## Sc$_{2}$InSe (R$\bar{3}$m)
PBEsol results
lowest optical phonon at the zone centre (negative if imaginary): 100.9 cm⁻¹

## Co2ZnSi (Fm-3m)
PBEsol results
lowest optical phonon at the zone centre (negative if imaginary): 232.5 cm⁻¹

## orthorhombic Zn3SSeTe (Imm2)
PBEsol results
lowest optical phonon at the zone centre (negative if imaginary): 55.30 cm⁻¹

## YSc5P6 (C2/m)
PET-MAD-S 1.6 (machine-learned potential) results
lowest optical phonon at the zone centre (negative if imaginary): 140.6 cm⁻¹

## Fr$_{2}$MgF$_{4}$ (I4/mmm)
PBEsol results
lowest optical phonon at the zone centre (negative if imaginary): 48.58 cm⁻¹

## Nb$_{5}$W$_{4}$ (I4/mmm)
PBEsol results
lowest optical phonon at the zone centre (negative if imaginary): 111.0 cm⁻¹

## SrAsH (P2$_{1}$/m)
PBEsol results
lowest optical phonon at the zone centre (negative if imaginary): 60.27 cm⁻¹

## Sc$_{4}$CoNi$_{3}$ (P4/mmm)
PBEsol results
lowest optical phonon at the zone centre (negative if imaginary): 78.65 cm⁻¹

## TaW$_{2}$Mo$_{2}$ (R$\bar{3}$m)
PBEsol results
lowest optical phonon at the zone centre (negative if imaginary): 164.8 cm⁻¹

## MgCd$_{2}$Zn$_{2}$S$_{5}$ (Cm)
PBEsol results
lowest optical phonon at the zone centre (negative if imaginary): 49.73 cm⁻¹

## In$_{2}$TeMoO$_{8}$ (Cmmm)
PBEsol results
lowest optical phonon at the zone centre (negative if imaginary): -370.1 cm⁻¹

## chromium gallium carbide (Cr$_{2}$GaC) (R$\bar{3}$m)
PBEsol results
lowest optical phonon at the zone centre (negative if imaginary): 114.4 cm⁻¹

## SrMg$_{2}$Ag$_{4}$ (I4/mmm)
PET-OMAD-S (machine-learned potential) results
lowest optical phonon at the zone centre (negative if imaginary): 69.85 cm⁻¹

## In$_{2}$Ga$_{3}$PSb$_{4}$ (R3m)
PET-OMat-S (machine-learned potential) results
lowest optical phonon at the zone centre (negative if imaginary): 26.15 cm⁻¹

## RuIr$_{2}$Co (P4/mmm)
PBEsol results
lowest optical phonon at the zone centre (negative if imaginary): 113.8 cm⁻¹

## Mg2GeSi2O8 (C2/m)
rigid-ion Morse (force field) results
lowest optical phonon at the zone centre (negative if imaginary): 99.18 cm⁻¹